Calculated properties

HSE06 run on monoclinic ZrO2 [P21/c], Ga on Zr's site next to Ta on Zr's site, charge -1, spin 1/2, about C1 symmetry, nucleus: Zr with 7 O at 2.06 to 2.33 Å, 3.27 Å from the atom with the most spin (remark: hardly checked against measurements for such a metal; the isotropic part is numerically unsure by about 3 MHz; the isotropic part lacks core polarization) finished: A(⁹¹Zr) principal value (smallest in magnitude) = 9.09 MHz, intermediate-magnitude principal value of the ⁹¹Zr hyperfine tensor = 12.1 MHz, largest-magnitude principal value of the ⁹¹Zr hyperfine tensor = 15.7 MHz
HSE06 run on HfZrO4 (HZO) [Pc], W–F complex (W_{Hf}–F_{O}), polar orthorhombic phase, Hf and Zr in alternate (001) planes, charge 0, spin 3/2, on the O site with 2 Hf and 1 Zr at a mean 2.11 Å, about C1 symmetry, nucleus: Zr with 7 O at 2.04 to 2.25 Å, 3.35 Å from the atom with the most spin (remark: hardly checked against measurements for such a metal; the isotropic part is numerically unsure by about 3 MHz; the isotropic part lacks core polarization) finished: A(⁹¹Zr) principal value (smallest in magnitude) = -5.77 MHz, intermediate-magnitude principal value of the ⁹¹Zr hyperfine tensor = -6.45 MHz, largest-magnitude principal value of the ⁹¹Zr hyperfine tensor = -6.92 MHz